When L12 Cu3Pd is calculated with MEAM (force field), the alloy formation energy referenced to the Fm-3m phases of palladium and copper is -143.1 meV atom⁻¹. We ran GGA-PBE on intermetallic CuPd3 (space group #221) and found that its alloy formation energy referenced to the Fm-3m phases of palladium and copper is -65.32 meV atom⁻¹, its Poisson's ratio νH in the Hill approximation is 0.356, its polycrystalline longitudinal sound velocity is 4.636 km s⁻¹, its transverse elastic wave velocity in the polycrystal is 2.193 km s⁻¹ and its elastic Debye temperature θD is 300.8 K.